Computed values

crystal; space group; functional; free path beyond which half of the heat is carried at 300 K by the Boltzmann equation in r2SCAN+U [nm]; share of the heat-carrying phonons' scattering that is by four-phonon collisions at 300 K by the Boltzmann equation in r2SCAN+U [%]; share of the lattice thermal conductivity in r2SCAN+U at 300 K that is left in grains of 50 nm [%]
NiAsO3; P1; r²SCAN+U; 40.9; 5.1; 54